Computed values

With r²SCAN ΔSCF on r²SCAN+rVV10 geometries, we obtain for an In atom (in C2H6In; bonded to 2 C, and to N and Ti of the surface) of the adsorbed product of the step InMe3 → InMe2* + Me* on bare TiN(100) (coverage 0.86 per nm²) (remark: not checked against measurements; the product may have lower forms) a work-function-corrected In 3d5/2 core-level shift relative to In bonded to 3 C in gaseous InMe3 (adsorbate-free surface Φ added) of -4.09 eV, an initial-state part of the In 3d5/2 shift (relative to In bonded to 3 C in gaseous InMe3, after adding the adsorbate-free surface's work function) of -1.26 eV and a final-state (screening) part of the In 3d5/2 shift (relative to In bonded to 3 C in gaseous InMe3, after adding the adsorbate-free surface's work function) of -2.83 eV.

With r²SCAN ΔSCF on r²SCAN+rVV10 geometries, we obtain for an In atom (bonded to 3 Cl, and to 2 O of the surface) of intact adsorbed InCl3 on surface-hydroxylated m-HfO2(-111) (2.3 OH_t and 2.3 OH_br per nm²) (θ = 0.76 nm⁻²) (remark: not checked against measurements) an In 3d5/2 chemical shift referenced to the indium atom bonded to 3 Cl in the free InCl3 molecule of -2.94 eV, an initial-state part of BE(In 3d5/2) − BE(3d5/2 of In bonded to 3 Cl in InCl3 gas) of -1.64 eV and a core-hole screening part of the In 3d5/2 CLS relative to In coordinated to 3 Cl in an isolated InCl3 molecule of -1.30 eV.